DFT results

| Compound | Symmetry | Case | Theory | Remark | Result |
|---|---|---|---|---|---|
| K₃SeO₄F | I4/mcm | O interstitial (Oᵢ) | DD-RSH-CAM | - | (+2/+1) level relative to the valence band maximum 1.21 eV; (+2/+1) level's depth below the conduction band minimum 8.39 eV; (+1/0) level relative to the valence band maximum 3.54 eV; (+1/0) level's depth below the conduction band minimum 6.05 eV; (0/-1) level relative to the valence band maximum 6.32 eV; (0/-1) level's depth below the conduction band minimum 3.28 eV |
| α-Al₂O₃ | - | C–Zn complex (C(Al)–Zn(Al)) | HSE06 | C_Al–Zn_Al(-6) has rearranged away from the named sites; the host may rearrange around C_Al–Zn_Al(-6); C_Al–Zn_Al(-6) may not be converged; the host may rearrange around C_Al(-3) | binding energy (positive if bound) for n-type limit, EF = Ec 2.22 eV |
| monoclinic RbTaO3 | C2/m | N on O's site, site 4i at 0.12 0 0.45 | r2SCAN with HSE06 band edges | further charges may be stable | (+3/+2) level relative to the valence band maximum 1.68 eV; (+3/+2) level's depth below the conduction band minimum 3.45 eV; (+2/0) level relative to the valence band maximum 1.83 eV; (+2/0) level's depth below the conduction band minimum 3.30 eV; (0/-1) level relative to the valence band maximum 1.93 eV; (0/-1) level's depth below the conduction band minimum 3.20 eV |
| Mg₂Na₁₄Te₉ | P3̄ | interstitial H (Hᵢ) | r2SCAN+rVV10 with HSE06 band edges | - | (+1/-1) level relative to the valence band maximum 1.68 eV; (+1/-1) level's depth below the conduction band minimum 1.35 eV |
| RuAl2 | Fddd | (010) surface, ending in Al over Ru | r2SCAN | - | direction-averaged surface stress (tensile positive) 1.8 N/m |
| RhAgF₆ | P1̄ | neutral F vacancy defect (Vac(F)), 2i site at (0.12, 0.57, 0.28), F-rich conditions | r2SCAN | - | ΔEf without atomic relaxation 2.80 eV; change in total magnetic moment -1 μ_B |
| diamond cubic Si | Fd-3m | Al on Si's site next to interstitial Fe | HSE06 | - | binding energy (positive if bound) for (Al(Si)–Feᵢ)• from Al(Si)′ + Feᵢ• + h⁺ 0.83 eV; binding energy (positive if bound) for (Al(Si)–Feᵢ)× from Al(Si)′ + Feᵢ• 0.66 eV |
| IrIn₆O₁₂(101̄1) | R3̄ | top layer InO₂, then In | r2SCAN | - | surface relaxation Δz of the outer In atoms (relative to the slab center, outward positive) -0.20 Å |
| cotunnite HfO2 | Pnma | S on O's site, site 4c at 0.48 0.25 0.84, in the growth that favours it most | r2SCAN with HSE06 band edges | further charges may be stable | charge-state +4 formation energy (EF at the VB maximum) -2.96 eV; charge-state +3 formation energy (EF at the VB maximum) -1.31 eV; charge-state +2 formation energy (EF at the VB maximum) -0.63 eV; charge-state +1 formation energy (EF at the VB maximum) 1.19 eV; charge-state 0 formation energy (EF at the VB maximum) 2.30 eV |
| MgSiAsP | I2₁2₁2₁ | substitutional C impurity at the P site (C(P)) | r2SCAN with HSE06 band edges | - | (0/-1) level relative to the valence band maximum 0.14 eV; (0/-1) level's depth below the conduction band minimum 1.75 eV |
| ScLi₂IO₆ | R3 | substitutional N impurity at the O site (N(O)), 9b position, fractional coordinates 0.01, 0.38, 0.45 | r2SCAN with HSE06 band edges | - | no. of unpaired electrons for defect charge +1 2; no. of unpaired electrons for defect charge 0 1; no. of unpaired electrons for defect charge -1 0.00 |
| A15 IrNb₃(1 1 1) | - | top layer half a layer of Ir, then 3 Nb | r2SCAN | - | direction-averaged surface stress (tensile positive) 3.1 N/m |